Relaxed structures from a DFT study of interstitial O near the interface of amorphous HfO2 on amorphous In3GaZn2O8

They can include metastable forms and reference structures, such as a clean host or a free molecule. Learned potentials proposed many of the starting structures, and made any amorphous part.

A periodic cell (Ga10Hf40In30O161Zn20), relaxed in r2SCAN:
261
Lattice="11 0 0 0 11 0 0 0 26.6804" pbc="T T T"
O 5.859 8.563 0.02
O 4.279 5.715 0.29
In 1.658 9.305 0.28
O 5.009 0.084 0.556
O 3.359 8.235 0.737
Ga 0.826 4.066 0.767
In 9.621 1.814 0.945
O 10.536 5.405 0.938
Zn 5.002 1.89 1.196
O 0.34 7.824 1.171
Zn 6.817 7.282 1.273
O 6.949 5.207 1.455
O 8.765 7.287 1.459
O 7.491 9.685 1.487
In 9.598 9.357 1.796
O 0.568 2.603 1.935
In 4.874 9.487 1.91
O 0.674 10.237 1.938
In 1.873 0.958 2.02
O 1.927 5.033 2.019
In 3.635 6.463 2.114
Zn 7.222 0.408 2.322
In 8.858 5.281 2.329
Ga 0.706 6.45 2.41
O 9.237 0.425 2.497
O 3.54 2.156 2.514
O 6.442 2.267 2.534
Zn 5.937 4.098 2.648
O 5.373 7.564 2.713
O 9.134 3.218 2.75
O 3.125 10.376 2.92
O 2.096 7.316 3.304
Zn 2.988 3.792 3.36
O 4.559 5.017 3.531
O 5.774 10.671 3.536
O 10.46 5.947 3.668
In 1.527 9.229 3.701
Zn 4.22 0.785 3.867
O 10.231 9.068 3.886
Zn 7.792 2.43 3.986
In 10.968 3.374 3.986
O 7.84 5.612 4.226
O 0.684 1.274 4.27
In 9.943 0.11 4.515
In 5.742 6.601 4.666
In 9.209 7.37 4.7
O 1.807 3.942 4.84
O 7.258 8.095 4.894
O 8 0.685 4.955
In 6.625 9.949 5.334
O 3.484 1.347 5.5
O 9.749 3.646 5.632
O 7.019 3.097 5.673
O 3.819 6.93 5.679
O 1.829 9.304 5.756
Ga 8.049 4.656 5.855
In 1.523 1.178 6.235
In 2.592 5.285 6.231
O 4.726 9.724 6.337
O 6.29 5.519 6.368
O 10.646 0.046 6.52
Ga 3.337 8.485 6.529
O 9.877 7.955 6.568
Ga 4.239 0.423 6.921
Zn 5.472 3.596 6.875
In 7.608 1.437 6.966
Zn 0.308 9.18 6.984
O 7.444 10.362 7.216
O 5.549 1.583 7.427
O 8.807 5.327 7.432
O 3.803 4.246 7.51
O 0.986 5.548 7.471
In 10.557 3.985 7.658
O 2.707 0.307 7.905
O 0.835 2.269 7.924
Ga 9.129 7.06 7.949
O 9.062 2.333 8.084
Zn 6.34 6.072 8.178
O 2.826 8.1 8.263
In 10.297 0.583 8.562
O 6.322 4.088 8.803
O 7.519 7.559 8.755
O 0.482 9.767 8.863
Zn 1.456 6.729 8.975
In 7.011 9.679 9.103
O 10.401 7.026 9.289
Zn 5.406 1.313 9.437
Zn 2.117 1.942 9.356
In 2.622 9.798 9.524
In 4.3 4.465 9.564
O 4.956 10.38 9.597
O 7.275 1.202 9.708
O 9.04 10.03 9.734
In 8.002 3.359 9.757
O 10.031 4.245 9.793
O 5.259 6.435 9.831
O 3.973 2.445 9.886
O 2.635 5.651 10.232
Ga 10.5 8.801 10.257
O 10.423 1.204 10.517
O 2.306 0.456 10.74
O 1.333 8.025 10.702
Ga 9.791 5.908 10.78
In 7 7.065 11.007
In 3.747 7.198 11.112
O 1.644 2.963 11.189
O 7.995 5.259 11.168
O 6.636 9.096 11.175
In 8.522 0.564 11.255
O 9.156 7.661 11.336
In 10.596 3.035 11.589
O 3.534 9.159 11.609
Ga 5.14 10.13 11.573
Zn 0.757 0.388 11.845
O 8.487 2.692 11.77
In 3.555 1.921 11.932
O 4.055 4.08 12.083
In 2.025 4.791 12.105
O 10.801 9.695 12.072
O 5.43 0.893 12.23
O 10.865 5.242 12.174
O 5.39 6.769 12.545
In 1.351 8.36 12.783
Zn 8.047 4.215 12.903
O 8.072 10.7 13.05
In 9.132 8.797 13.104
O 10.813 1.507 13.152
O 2.585 6.595 13.181
Ga 4.981 5.105 13.261
O 2.609 0.994 13.569
O 5.211 9.857 13.68
O 6.395 4.098 13.798
O 10.718 7.514 13.87
O 1.227 3.929 13.956
Zn 5.873 8.049 13.991
O 7.725 7.697 14.069
Hf 6.364 0.425 14.222
Zn 3.384 10.372 14.338
O 9.206 4.593 14.403
Hf 10.981 5.599 14.371
Zn 9.782 0.707 14.678
Hf 1.181 2.032 14.685
O 2.249 8.774 14.673
O 4.313 5.299 14.997
O 5.203 1.932 15.093
Hf 3.146 6.998 15.346
O 8.081 0.445 15.403
O 0.487 10.936 15.377
Zn 8.292 6.717 15.569
O 10.432 2.415 15.664
O 4.907 7.979 15.681
Hf 5.816 3.904 15.773
O 1.496 5.92 15.822
O 2.464 2.368 16.221
O 10.01 5.963 16.243
O 5.861 10.765 16.182
O 3.124 10.716 16.294
O 7.484 2.816 16.378
Hf 9.264 3.865 16.413
O 6.937 5.468 16.375
Hf 1.371 9.739 16.671
Hf 4.346 1.206 16.847
O 7.656 7.954 17.048
Hf 5.827 8.942 17.209
Hf 7.798 0.928 17.326
O 4.641 3.411 17.34
O 2.513 7.831 17.284
O 10.811 8.295 17.373
O 0.159 4.117 17.573
Hf 0.659 6.423 17.644
O 9.492 10.693 17.663
Hf 2.044 3.32 17.902
O 9.249 2.089 18.243
O 8.646 4.667 18.186
O 5.951 1.281 18.313
Hf 7.091 6.025 18.344
Hf 9.056 8.816 18.337
O 5.32 7.397 18.436
O 4.509 9.909 18.54
O 7.239 10.037 18.533
O 1.303 10.671 18.476
O 3.371 1.877 18.676
O 2.205 5.191 18.708
O 0.905 2.145 19.111
Hf 10.499 0.572 19.231
O 5.988 4.811 19.321
Hf 5.248 2.998 19.438
Hf 10.069 3.682 19.412
Hf 3.614 8.16 19.369
O 10.696 5.88 19.487
O 8.353 7.199 19.494
O 1.504 7.728 19.739
O 10.027 9.489 20
Hf 2.511 0.677 20.094
Hf 5.922 10.711 20.052
O 6.837 2.434 20.5
Hf 1.544 5.78 20.622
O 4.527 1.044 20.732
O 9.838 1.95 20.7
O 8.708 4.502 20.674
O 3.645 6.595 20.659
O 2.743 9.715 20.741
O 5.111 9.047 20.941
O 0.649 0.188 21.006
O 0.487 4.003 21.027
O 4.294 3.695 21.129
Hf 9.316 6.332 21.122
Hf 0.725 9.079 21.188
O 7.347 10.663 21.408
O 2.303 1.936 21.715
O 0.121 6.974 21.875
Hf 7.515 3.497 21.977
Hf 0.317 2.16 22.09
O 8.066 7.596 22.111
Hf 4.413 5.495 22.202
O 6.43 5.231 22.328
O 2.272 5.615 22.51
Hf 4.156 2.152 22.645
Hf 3.934 9.139 22.612
Hf 8.234 9.514 22.669
O 1.993 8.557 22.815
O 10.252 9.381 22.789
O 8.885 5.319 23.014
O 4.203 0.042 23.125
O 6.203 2.37 23.244
O 8.913 2.617 23.255
O 4.827 7.335 23.35
O 4.039 4.052 23.611
O 0.615 0.668 23.721
O 0.441 3.254 23.822
Hf 7.297 6.575 23.79
Hf 1.359 6.845 23.788
O 8.656 10.918 24.222
O 7.34 8.647 24.294
Hf 7.559 1.664 24.623
O 3.209 1.862 24.563
Hf 9.714 4.242 24.561
Hf 10.533 10.228 24.677
O 6.145 0.173 24.925
O 5.895 5.313 24.93
O 0.04 5.861 24.931
O 3.687 9.262 24.881
O 2.831 6.278 24.997
O 0.605 8.479 25.24
Hf 4.138 0.174 25.299
Hf 1.157 1.893 25.273
O 8.596 6.099 25.376
O 8.089 3.413 25.515
Hf 3.816 4.272 25.587
O 6.197 6.595 25.604
Hf 4.346 7.479 25.659
Hf 7.316 9.914 26.099
O 10.84 0.542 26.197
O 10.602 3.117 26.214
O 9.31 9.125 26.194
O 2.152 3.483 26.315
Hf 10.06 7.093 26.331
O 5.198 3.041 26.371
O 2.367 0.338 26.528
Zn 6.746 4.282 26.498
O 7.949 0.937 26.609

A periodic cell (Ga10Hf40In30O161Zn20), relaxed in r2SCAN:
261
Lattice="11 0 0 0 11 0 0 0 26.6804" pbc="T T T"
O 7.868 0.902 0.005
In 1.825 9.192 0.191
O 4.167 5.519 0.332
O 5.021 4.332 0.53
O 5.176 10.841 0.471
O 3.529 8.128 0.723
Ga 0.868 4.072 0.776
In 9.572 1.856 0.951
O 10.543 5.375 0.962
Zn 5.164 1.728 1.096
O 0.552 7.701 1.056
O 7.449 9.591 1.548
O 7.096 5.438 1.578
O 8.987 7.37 1.619
Zn 7.012 7.489 1.564
In 9.659 9.426 1.778
O 0.735 10.157 1.828
In 1.896 0.921 1.886
O 0.603 2.581 1.917
O 1.976 5.022 2.029
In 4.869 9.441 1.956
In 3.657 6.489 2.207
Zn 7.245 0.373 2.308
O 3.613 2.097 2.364
O 6.49 2.289 2.432
Zn 5.938 4.137 2.414
In 8.959 5.273 2.425
Ga 0.762 6.439 2.417
O 9.256 0.418 2.482
O 9.17 3.193 2.79
O 5.381 7.585 2.82
O 3.13 10.376 2.881
Zn 3.08 3.726 3.289
O 2.114 7.34 3.344
O 4.618 5.001 3.505
O 5.775 10.702 3.529
O 10.562 5.945 3.717
In 1.533 9.261 3.698
Zn 4.204 0.805 3.823
O 10.295 9.112 3.893
Zn 7.74 2.446 3.96
In 0.035 3.332 3.999
O 0.705 1.235 4.271
O 7.95 5.643 4.307
In 9.94 0.13 4.535
In 5.805 6.562 4.697
In 9.275 7.4 4.693
O 1.903 3.893 4.788
O 7.993 0.691 4.932
O 7.307 8.111 4.856
In 6.633 9.944 5.317
O 3.5 1.326 5.479
O 7.068 3.102 5.679
O 9.829 3.64 5.654
O 3.855 6.907 5.689
O 1.86 9.318 5.759
Ga 8.126 4.64 5.885
In 1.545 1.147 6.239
In 2.622 5.251 6.201
O 4.748 9.709 6.333
O 6.335 5.503 6.396
O 10.652 0.043 6.535
Ga 3.357 8.466 6.524
O 9.91 7.953 6.579
Ga 4.267 0.415 6.902
Zn 5.51 3.6 6.882
In 7.633 1.43 6.961
Zn 0.338 9.181 6.991
O 7.46 10.357 7.202
O 5.57 1.581 7.414
O 3.827 4.233 7.506
O 8.843 5.311 7.474
O 1.028 5.534 7.457
In 10.6 3.979 7.68
O 2.742 0.307 7.9
O 0.86 2.254 7.93
Ga 9.15 7.057 7.954
O 9.078 2.333 8.089
Zn 6.36 6.071 8.197
O 2.84 8.102 8.265
In 10.314 0.584 8.574
O 6.332 4.084 8.817
O 7.54 7.563 8.758
O 0.507 9.771 8.872
Zn 1.475 6.726 8.959
In 7.032 9.688 9.098
O 10.427 7.026 9.292
Zn 5.417 1.322 9.427
Zn 2.135 1.945 9.362
In 2.645 9.809 9.522
In 4.306 4.468 9.561
O 4.974 10.386 9.593
O 7.286 1.193 9.704
O 9.059 10.034 9.734
In 8.021 3.362 9.754
O 10.053 4.245 9.808
O 5.267 6.439 9.832
O 3.986 2.449 9.895
O 2.64 5.651 10.235
Ga 10.519 8.804 10.261
O 10.431 1.211 10.527
O 2.313 0.464 10.745
O 1.348 8.023 10.717
Ga 9.804 5.916 10.784
In 7.006 7.075 11.014
In 3.741 7.211 11.096
O 1.65 2.97 11.2
O 8.006 5.271 11.165
O 6.655 9.109 11.176
In 8.53 0.568 11.258
O 9.169 7.67 11.334
In 10.601 3.043 11.6
O 3.548 9.17 11.598
Ga 5.152 10.139 11.566
O 8.487 2.7 11.77
Zn 0.765 0.397 11.857
In 3.555 1.931 11.941
O 4.049 4.089 12.094
In 2.023 4.801 12.117
O 10.805 9.703 12.078
O 5.432 0.903 12.232
O 10.866 5.255 12.187
O 5.377 6.787 12.54
In 1.339 8.36 12.794
Zn 8.049 4.227 12.9
In 9.125 8.807 13.102
O 8.076 10.714 13.058
O 10.803 1.52 13.158
O 2.569 6.601 13.208
Ga 4.975 5.126 13.259
O 2.595 1.006 13.577
O 5.2 9.868 13.679
O 6.394 4.123 13.792
O 10.703 7.524 13.885
O 1.212 3.94 13.968
Zn 5.857 8.06 13.996
O 7.71 7.704 14.059
Hf 6.346 0.441 14.221
Zn 3.373 10.379 14.341
O 9.195 4.609 14.413
Hf 10.969 5.609 14.387
Zn 9.752 0.732 14.675
Hf 1.161 2.043 14.697
O 2.229 8.786 14.686
O 4.306 5.317 14.998
O 5.185 1.955 15.082
O 8.054 0.466 15.407
Hf 3.125 7.003 15.356
O 0.454 10.953 15.375
Zn 8.275 6.742 15.572
O 10.41 2.438 15.679
O 4.88 7.996 15.682
Hf 5.809 3.922 15.762
O 1.475 5.93 15.854
O 2.439 2.414 16.23
O 5.826 10.785 16.177
O 9.982 5.98 16.262
O 3.087 10.748 16.292
O 7.467 2.832 16.382
Hf 9.238 3.891 16.431
O 6.931 5.481 16.379
Hf 1.339 9.757 16.664
Hf 4.314 1.239 16.837
O 7.618 7.977 17.045
Hf 5.788 8.967 17.213
Hf 7.763 0.947 17.328
O 4.65 3.435 17.336
O 2.492 7.856 17.303
O 10.781 8.316 17.373
O 0.102 4.134 17.601
Hf 0.625 6.446 17.673
O 9.456 10.713 17.662
Hf 1.978 3.341 17.919
O 8.598 4.675 18.219
O 5.912 1.299 18.302
O 9.2 2.1 18.281
Hf 7.052 6.053 18.347
Hf 9.022 8.835 18.334
O 5.285 7.423 18.441
O 4.465 9.934 18.541
O 7.202 10.056 18.533
O 1.258 10.697 18.465
O 3.329 1.909 18.663
O 2.154 5.204 18.726
O 0.847 2.154 19.125
Hf 10.442 0.585 19.245
Hf 5.217 3.03 19.412
Hf 10.012 3.708 19.446
O 5.963 4.847 19.355
Hf 3.559 8.186 19.358
O 10.649 5.893 19.509
O 8.322 7.216 19.489
O 1.451 7.742 19.739
O 9.995 9.508 19.991
Hf 2.461 0.675 20.053
Hf 5.893 10.735 20.054
O 6.791 2.428 20.486
O 3.597 6.612 20.635
O 4.479 1.062 20.709
O 9.779 1.975 20.748
O 8.678 4.522 20.749
Hf 1.501 5.806 20.655
O 2.685 9.726 20.735
O 0.604 0.202 21.003
O 0.464 4.022 21.041
O 5.063 9.098 20.954
O 4.23 3.731 21.079
Hf 9.268 6.374 21.144
Hf 0.67 9.091 21.209
O 7.324 10.678 21.403
O 2.253 1.958 21.657
O 0.078 7.008 21.875
Hf 7.46 3.452 21.995
Hf 0.297 2.166 22.076
O 8 7.635 22.097
Hf 4.392 5.537 22.17
O 6.399 5.193 22.386
Hf 4.101 2.184 22.551
O 2.265 5.669 22.551
Hf 3.878 9.185 22.626
Hf 8.162 9.557 22.722
O 1.948 8.592 22.838
O 10.178 9.415 22.804
O 4.095 0.114 23.121
O 8.864 5.391 23.094
O 6.112 2.329 23.198
O 4.789 7.373 23.261
O 8.75 2.651 23.396
O 4.064 4.088 23.567
O 0.565 0.686 23.714
O 0.328 3.261 23.817
Hf 7.277 6.565 23.79
Hf 1.335 6.883 23.857
O 7.304 8.574 24.323
O 8.6 10.945 24.28
O 3.103 1.974 24.481
Hf 9.62 4.224 24.617
Hf 10.465 10.271 24.705
Hf 7.339 1.716 24.768
O 6.17 10.986 24.791
O 10.93 5.895 24.93
O 3.859 9.257 24.865
O 5.789 5.801 25.035
O 2.754 6.503 25.13
Hf 4.2 0.276 25.237
Hf 1.079 1.928 25.246
O 0.558 8.522 25.231
Hf 3.952 3.805 25.499
O 8.453 6.174 25.521
Hf 4.512 7.389 25.497
O 7.937 3.502 25.635
O 5.223 2.219 25.862
Hf 7.232 9.829 26.114
O 10.822 0.593 26.217
O 10.564 3.151 26.227
O 9.283 9.134 26.237
O 2.162 3.453 26.298
Zn 6.979 4.996 26.394
Hf 10.092 7.127 26.387
O 2.43 0.297 26.467
O 6.067 8.182 26.627

A periodic cell (Ga10Hf40In30O161Zn20), relaxed in r2SCAN:
261
Lattice="11 0 0 0 11 0 0 0 26.6804" pbc="T T T"
In 1.655 9.328 0.278
O 4.491 5.85 0.409
O 5.09 0.031 0.494
Ga 0.861 4.112 0.74
O 3.388 8.271 0.714
O 10.589 5.448 0.938
O 5.871 5.711 0.922
Zn 5.005 1.875 1.091
In 9.226 2.222 1.067
O 7.792 3.994 1.174
O 0.232 7.914 1.174
O 8.687 7.176 1.533
Zn 6.829 7.602 1.472
O 7.488 9.665 1.452
In 9.633 9.493 1.727
O 2.023 5.176 1.913
In 4.691 9.58 1.949
O 0.67 10.299 1.922
O 0.543 2.765 1.978
In 1.761 1.066 2.081
Zn 6.053 4.083 2.209
In 3.636 6.612 2.231
Zn 7.17 0.351 2.405
O 9.171 0.515 2.42
O 3.505 2.205 2.393
In 8.918 5.208 2.406
Ga 0.707 6.509 2.363
O 6.255 2.159 2.671
O 5.322 7.739 2.819
O 3.058 10.507 2.961
O 9.203 3.155 3.136
Zn 3.112 3.883 3.253
O 2.033 7.438 3.292
O 4.737 5.025 3.366
O 5.718 10.636 3.557
O 10.51 5.983 3.664
In 1.466 9.341 3.729
Zn 4.283 0.96 3.805
O 10.187 9.168 3.857
Zn 7.624 2.457 4.045
In 0.059 3.44 4.1
O 7.87 5.612 4.242
O 0.706 1.28 4.26
In 9.883 0.229 4.46
In 9.227 7.416 4.644
O 1.942 4.043 4.744
In 5.781 6.547 4.658
O 7.27 8.082 4.866
O 7.929 0.667 4.958
In 6.603 9.913 5.341
O 3.488 1.343 5.48
O 3.812 6.924 5.627
O 7.098 3.108 5.792
O 9.873 3.798 5.754
O 1.823 9.36 5.778
Ga 8.12 4.674 5.905
In 1.536 1.077 6.239
In 2.625 5.28 6.262
O 6.315 5.525 6.384
O 4.726 9.704 6.35
O 10.603 0.06 6.487
O 9.889 7.911 6.546
Ga 3.332 8.474 6.507
Ga 4.255 0.42 6.889
Zn 5.514 3.599 6.916
In 7.625 1.393 7.014
Zn 0.262 9.187 6.963
O 7.441 10.323 7.222
O 5.558 1.566 7.428
O 3.836 4.245 7.534
O 1.031 5.543 7.511
O 8.76 5.318 7.553
In 10.599 3.998 7.737
O 2.739 0.296 7.902
O 0.859 2.24 7.916
Ga 9.133 7.064 7.957
O 9.081 2.325 8.111
Zn 6.383 6.057 8.199
O 2.843 8.091 8.248
In 10.325 0.592 8.564
O 6.323 4.075 8.839
O 7.531 7.574 8.775
O 0.489 9.769 8.838
Zn 1.476 6.746 8.989
In 7.015 9.679 9.121
Zn 2.14 1.93 9.345
O 10.411 7.034 9.294
Zn 5.403 1.3 9.434
In 2.636 9.79 9.512
In 4.311 4.465 9.591
O 4.951 10.368 9.617
O 7.276 1.175 9.697
O 9.055 10.029 9.738
In 8.021 3.363 9.758
O 10.062 4.243 9.829
O 5.279 6.433 9.842
O 3.981 2.44 9.892
O 2.649 5.663 10.254
Ga 10.509 8.808 10.253
O 10.437 1.204 10.525
O 2.313 0.447 10.732
O 1.344 8.045 10.691
Ga 9.809 5.918 10.793
In 7.019 7.069 11.015
In 3.773 7.204 11.117
In 8.534 0.561 11.249
O 1.657 2.962 11.198
O 8.015 5.261 11.173
O 6.641 9.095 11.192
O 9.17 7.666 11.346
In 10.609 3.032 11.605
O 3.534 9.154 11.637
Ga 5.14 10.127 11.582
Zn 0.771 0.385 11.847
O 8.491 2.688 11.766
In 3.556 1.918 11.931
O 4.065 4.079 12.082
In 2.034 4.792 12.116
O 10.814 9.695 12.079
O 5.432 0.894 12.235
O 10.877 5.25 12.191
O 5.402 6.767 12.552
In 1.36 8.357 12.781
Zn 8.058 4.214 12.902
O 8.082 10.703 13.048
In 9.144 8.802 13.113
O 10.819 1.507 13.152
O 2.587 6.596 13.199
Ga 4.994 5.102 13.257
O 2.606 0.985 13.564
O 5.216 9.856 13.682
O 6.404 4.092 13.795
O 10.728 7.514 13.882
O 1.234 3.932 13.966
Zn 5.883 8.05 13.992
O 7.733 7.697 14.069
Hf 6.362 0.43 14.214
Zn 3.386 10.362 14.33
O 9.206 4.599 14.409
Hf 10.985 5.6 14.387
Zn 9.777 0.716 14.669
Hf 1.185 2.032 14.686
O 2.242 8.769 14.686
O 4.313 5.292 14.991
O 5.195 1.933 15.089
Hf 3.145 6.985 15.343
O 8.076 0.455 15.393
O 0.478 10.938 15.371
Zn 8.291 6.702 15.563
O 10.436 2.423 15.654
O 4.9 7.975 15.673
Hf 5.813 3.899 15.765
O 1.498 5.917 15.848
O 2.467 2.374 16.219
O 5.859 10.766 16.176
O 10.005 5.957 16.259
O 3.117 10.717 16.282
O 7.476 2.814 16.371
Hf 9.259 3.858 16.421
O 6.935 5.461 16.375
Hf 1.363 9.734 16.65
Hf 4.335 1.203 16.84
O 7.638 7.946 17.036
Hf 5.814 8.94 17.2
Hf 7.784 0.926 17.313
O 4.644 3.422 17.342
O 2.523 7.829 17.303
O 10.812 8.292 17.363
O 0.151 4.116 17.58
O 9.474 10.684 17.637
Hf 0.658 6.421 17.672
Hf 2.035 3.324 17.902
O 9.255 2.09 18.201
O 8.627 4.651 18.201
O 5.936 1.279 18.303
Hf 7.08 6.024 18.341
Hf 9.044 8.807 18.313
O 5.305 7.393 18.427
O 4.488 9.904 18.522
O 7.226 10.03 18.522
O 1.294 10.67 18.456
O 3.363 1.878 18.665
O 2.188 5.182 18.731
O 0.904 2.139 19.104
Hf 10.49 0.561 19.195
O 5.973 4.832 19.347
Hf 3.58 8.144 19.328
Hf 5.235 3.009 19.42
Hf 10.061 3.674 19.411
O 10.687 5.858 19.504
O 8.36 7.189 19.474
O 1.466 7.7 19.732
O 10.008 9.481 19.972
Hf 5.904 10.706 20.03
Hf 2.487 0.68 20.077
O 6.838 2.446 20.461
O 9.818 1.93 20.643
O 3.61 6.585 20.64
O 4.512 1.041 20.714
O 8.713 4.497 20.699
Hf 1.524 5.762 20.663
O 2.701 9.7 20.718
O 5.085 9.056 20.913
O 0.619 0.175 20.988
O 4.248 3.695 21.095
O 0.47 3.981 21.053
Hf 9.311 6.329 21.125
Hf 0.683 9.06 21.176
O 7.33 10.658 21.394
O 2.272 1.916 21.706
O 0.115 6.946 21.897
Hf 7.52 3.453 21.961
Hf 0.258 2.107 22.085
O 8.008 7.567 22.07
Hf 4.415 5.493 22.16
O 6.42 5.179 22.361
Hf 3.861 9.163 22.546
Hf 4.128 2.139 22.61
O 2.289 5.639 22.572
Hf 8.185 9.475 22.643
O 1.931 8.551 22.817
O 10.203 9.358 22.751
O 8.893 5.348 23.047
O 4.131 0.057 23.1
O 9.024 2.519 23.128
O 6.197 2.3 23.155
O 4.701 7.382 23.248
O 4.069 4.037 23.574
O 0.602 0.652 23.705
O 0.477 3.221 23.822
Hf 7.276 6.531 23.78
Hf 1.382 6.856 23.868
O 7.231 8.594 24.25
O 8.612 10.837 24.224
Hf 7.561 1.628 24.544
Hf 9.778 4.157 24.469
O 3.24 1.893 24.576
Hf 10.521 10.197 24.664
O 3.705 9.229 24.814
O 6.115 0.172 24.859
O 5.708 5.814 24.942
O 10.923 5.902 24.895
O 7.963 3.51 25.125
Hf 4.114 0.148 25.247
O 2.836 6.26 25.192
O 0.601 8.467 25.248
Hf 1.136 1.837 25.306
Hf 3.839 4.274 25.503
O 8.376 6.202 25.486
Hf 4.506 7.464 25.479
Hf 7.274 9.924 26.051
O 10.884 0.453 26.158
O 10.516 3.1 26.215
O 2.134 3.52 26.247
Zn 6.909 4.671 26.217
O 9.252 9.093 26.178
O 5.213 3.232 26.444
Hf 9.97 7.077 26.363
O 2.406 0.345 26.512
O 7.912 1.017 26.525
O 5.948 8.412 26.547
